Computed values

compound  symmetry  method  remark  bulk modulus [GPa]
HgZn4STe4  R3m  Stillinger-Weber (force field)  -  60
Ni$_3$Co$_4$Ge$_2$  P$\bar{3}$m1  r²SCAN  doubtful  186
ordered CaGa$_2$Se$_{2.5}$S$_{1.5}$  P1  GGA-PBEsol  -  39
RbLiHgTe$_2$  Cmme  GGA-PBEsol  -  16
Bi$_4$Sb$_2$S$_3$  P$\bar{3}$m1  PET-MAD-S 1.6+D3(BJ) (machine-learned potential)  -  49
Al$_4$Se$_3$O$_2$  C2/m  GGA-PBEsol  -  78
ordered Sc$_{0.75}$In$_{0.25}$N  Pmmm  PET-OMAD-S (machine-learned potential)  -  196
Ga$_6$SbAs$_5$  Cm  PET-OMAD-S (machine-learned potential)  -  56